DFT results

At the r2SCAN level, arsenopyrite iron sulfarsenide ((001) in-plane biaxial strain of -2.25%) (remark: doubtful) shows a m_h* (harmonic average over directions) of 1.475 m₀.
At the r2SCAN level, NiAs-type chromium monotelluride [P63/mmc, No. 194] (+2% uniaxial deformation along [11-20]) shows an electronic DOS in a window of about ±0.2 eV centered on the Fermi energy of 0.356 states/eV per atom, a mean Fermi speed of 4.160 10⁵ m/s, a spin polarisation of the electronic states near the Fermi level of 99.88 %, a maximum local spin moment of 3.848 μB, a strain energy of 1.241 meV atom⁻¹ and a tension-positive uniaxial stress of 0.910 GPa. Measurements on unstrained CrTe (NiAs type, P63/mmc) find an ordered moment of 2.45 μB (for Cr).
According to r2SCAN, niccolite (nickel arsenide) (remark: without LO-TO splitting) has a maximum zone-center phonon frequency (no LO-TO splitting) of 283 cm-1.
At the PBEsol level, Bi4TeSe3 [R-3m, No. 166] ((0001) in-plane biaxial strain of +1%) shows a strain perpendicular to the (0001) plane of -1.675 %.
At the MACE-MPA-0 (machine-learned potential) level, Ni2AsSb [P-6m2, No. 187] (remark: without LO-TO splitting) shows a maximum zone-center phonon frequency (no LO-TO splitting) of 260 cm-1.
According to PBEsol, SrCaRuO4 [I4mm] has a volume per atom of 13 Å3/atom.
According to PBEsol, α-iron has a Debye characteristic temperature from elastic data of 526.1 K. In experiments on it, the Debye temperature is 467 K (bulk Fe, approximate value).
According to PET-OMat-S (machine-learned potential), HfZr3C3N [R3m, No. 160] has a bulk elastic modulus of 224 GPa.
According to PBE+D3(BJ), In9Al2GaTe3Se9 [P31m] (+1% biaxial strain in the (0001) plane) has a strain perpendicular to the (0001) plane of -0.575 %.
At the PBEsol level, SrHfO3 [P4/mbm] (-1.5% biaxial strain in the (110) plane) shows an avg. in-plane stress (+ = tension) of -6.409 GPa.
At the PET-MAD-S 1.6 (machine-learned potential) level, ScAl3N4 [Pm-3m, No. 221] (remark: without LO-TO splitting) shows a maximum zone-center phonon frequency (no LO-TO splitting) of 722 cm-1.
According to PBEsol+D3, Sr3Si2P4 [C2/c, No. 15] has a m_e* of 0.39 m₀.